Ag4In7Sb [R3m] by SevenNet-0 (machine-learned potential) => average volume per atom 25.7 Å³ per atom
tetragonal Si2GeSn [#115], under biaxial strain of +1.2% in the (001) plane by PET-OMat-S (machine-learned potential) => average volume per atom 25.2 Å³ per atom
orthorhombic SrScSn2Si2 (strontium scandium tin silicide) [#38] by DFT-PBEsol => average volume per atom 22.8 Å³ per atom
monoclinic MgSn2GeO4 [#8] by rev-vdW-DF2 => average volume per atom 17.0 Å³ per atom